First-principles data

crystal & system & method & remark & binding energy per atom against isolated adatoms (positive if bound) [eV] & energy to detach one atom as an isolated adatom [eV] & binding energy per atom against free atoms (positive if bound) [eV] \\
\hline
a 5-atom Mn cluster on bare CoSi2(111), ending in a Si-Co-Si trilayer & lowest form found, unreacted with the surface & RPBE & the same calculation in r2SCAN+rVV10 missed its lab check; the flat form isn't level & -0.67 & -1.49 & 3.26 \\